Simulation summary

## rock-salt CaS, biaxially strained by +0.75% in the (001) plane
GW (G0W0 from PBE) results
calculated band gap: 4.07 eV
experimental value: unstrained CaS (Fm-3m): band gap 4.41 eV

## B3 BeS, +0.5% strain applied along the [110] axis
PBEsol results
calculated band gap: 2.88 eV
experimental value: unstrained BeS (F-43m): band gap 5.5 eV

## tetragonal GeO2, biaxially strained by +0.5% in the (001) plane
PBE+D3(BJ) results
calculated band gap: 1.07 eV
experimental value: unstrained GeO2 (rutile, P42/mnm): band gap 4.68 eV

## ScAl2N3 (I-4m2), -0.5% uniaxial strain along [110]
r2SCAN results
calculated band gap: 2.92 eV